Computed values

hybrid DFT (HSE06) gives CaSnO3 [Imma] (remark: doubtful: it includes the strain energy of another functional's geometry) an E − E(R-3) of 27.73 meV per atom.